Compound	Space group	Functional	Remark	Result
RbLi2Sb	R-3m	AM05	-	direction-averaged hole mass mh (harmonic mean) 0.293 m_0
In3GaS2Te4	P1	DFT (PBEsol)	-	direction-averaged hole mass mh (harmonic mean) 0.310 m_0; polycrystalline shear modulus in the Voigt-Reuss-Hill approximation 12.90 GPa; isotropic Young's modulus in the Voigt–Reuss–Hill (VRH) scheme 32.18 GPa; highest phonon frequency at q = 0 for the cell used in the calculation 354.4 1/cm; energy of mixing ΔE_mix (reference states: Ga2STe2 and In2STe2, both in space group Cc) 2.354 meV atom⁻¹; Poisson's ratio (Hill) 0.247
CdI4LiNa	P2/m	DFT (r2SCAN)	doubtful	direction-averaged hole mass mh (harmonic mean) 0.992 m_0
CsInS2	I-4m2	DFT (PBEsol)	doubtful	direction-averaged hole mass mh (harmonic mean) 1.234 m_0
Ag2MgSe4Si	I-42m	rev-vdW-DF2	-	direction-averaged hole mass mh (harmonic mean) 0.785 m_0
Pb7SSe5Te	R3m	DFT (PBEsol)	doubtful: the gap is so narrow that the bands may be inverted	direction-averaged hole mass mh (harmonic mean) 0.096 m_0
CsLiSe	P42/mmc	DFT (PBEsol)	-	direction-averaged hole mass mh (harmonic mean) 1.583 m_0; elastic stiffness coefficient c11 22.77 GPa; elastic stiffness coefficient c12 24.99 GPa; elastic stiffness coefficient c13 12.50 GPa; elastic stiffness coefficient c33 31.38 GPa
I6RhTlZn	P312	r²SCAN-L	-	direction-averaged hole mass mh (harmonic mean) 2.208 m_0
Sn3SiO8	C2	DFT (PBEsol)	doubtful	direction-averaged hole mass mh (harmonic mean) 6.003 m_0
Ag2HgSeSiTe3	Cm	SG4	doubtful: the gap is so narrow that the bands may be inverted	direction-averaged hole mass mh (harmonic mean) 0.108 m_0
Hg2MgSSe2	Cmc21	DFT (PBEsol)	-	direction-averaged hole mass mh (harmonic mean) 0.139 m_0; polycrystalline shear modulus in the Voigt-Reuss-Hill approximation 14.58 GPa; isotropic Young's modulus in the Voigt–Reuss–Hill (VRH) scheme 40.02 GPa; Poisson's ratio (Hill) 0.372; longitudinal acoustic velocity (polycrystalline average) 3.346 km s⁻¹
Mg2ZnI6	C2/m	r²SCAN+D3(BJ)	doubtful	direction-averaged hole mass mh (harmonic mean) 0.765 m_0
Hg2MgSe5Zn2	I-4m2	DFT (r2SCAN)	-	direction-averaged hole mass mh (harmonic mean) 0.217 m_0
Ba4AsTe2I	I4/mmm	DFT (PBEsol)	-	direction-averaged hole mass mh (harmonic mean) 0.460 m_0; polycrystalline shear modulus in the Voigt-Reuss-Hill approximation 16.45 GPa; isotropic Young's modulus in the Voigt–Reuss–Hill (VRH) scheme 41.71 GPa; elastic stiffness coefficient c11 76.05 GPa; elastic stiffness coefficient c12 8.49 GPa
SbScSnTe4	R3m	DFT-LDA	-	direction-averaged hole mass mh (harmonic mean) 0.958 m_0
GaGeNa	P63/mmc	DFT (r2SCAN)	-	direction-averaged hole mass mh (harmonic mean) 0.103 m_0
BeLi2SiTe4	I-4	DFT (PBEsol)	-	direction-averaged hole mass mh (harmonic mean) 0.350 m_0; polycrystalline shear modulus in the Voigt-Reuss-Hill approximation 13.81 GPa; isotropic Young's modulus in the Voigt–Reuss–Hill (VRH) scheme 36.36 GPa; elastic stiffness coefficient c11 48.78 GPa; elastic stiffness coefficient c12 20.58 GPa
Cd3HgS3Se	Pm	vdW-DF3-opt2	doubtful: the gap is so narrow that the bands may be inverted	direction-averaged hole mass mh (harmonic mean) 0.094 m_0
AlNaO4Zr	I-4	TM	-	direction-averaged hole mass mh (harmonic mean) 3.378 m_0
BiLi2Te4Y	P2/m	AM05	-	direction-averaged hole mass mh (harmonic mean) 0.265 m_0
La2Rb2SSe3	P3m1	vdW-DF-cx	-	direction-averaged hole mass mh (harmonic mean) 0.822 m_0
BaSrSeSO8	P3m1	DFT (PBEsol)	doubtful	direction-averaged hole mass mh (harmonic mean) 2.691 m_0
Au4Rb4SSe3	Imm2	TASK	-	direction-averaged hole mass mh (harmonic mean) 1.027 m_0
BiIrTe	Pca21	DFT (PBEsol)	doubtful	direction-averaged hole mass mh (harmonic mean) 0.245 m_0